{"formula": "LaFe2Ge2", "sg": "I4/mmm", "xc": "HSE", "lowest q = 0 optical phonon frequency ν_opt (minus sign if imaginary) [1/cm]": 103.9}
{"formula": "ZrPdGeSi", "sg": "Pmn2_1", "case": "lattice fixed to that of ZrNiGeSi", "xc": "GGA-PBEsol", "density of states within about 0.2 eV of the Fermi energy [states/eV per atom]": 0.259}